Computed values

Ra2ZnBi2 [#72] by r2SCAN+rVV10 => distance to the next valence band 0.00 eV
Ag6NbCl12 [#148] by r2SCAN+rVV10 => field gradient Vzz (Ag) -4.37 ×10²¹ V/m², field gradient's asymmetry (Ag) 0.11, field gradient Vzz (Nb) -0.13 ×10²¹ V/m², field gradient's asymmetry (Nb) 0.00, quadrupole coupling size (Nb) 0.994 MHz, highest NQR line (Nb) 0.166 MHz
Mg3PdSn [#51] by r2SCAN => absorption of a small sphere in water (400 to 700 nm) 12 μm²/μm³, absorption of a small sphere in water (700 to 1350 nm) 4.0 μm²/μm³
TaNb2O7F [Cmmm] by HSE06 => theoretical least direct gap 3.88 eV, theoretical band gap with spin-orbit coupling 3.21 eV, theoretical least direct gap with spin-orbit coupling 3.87 eV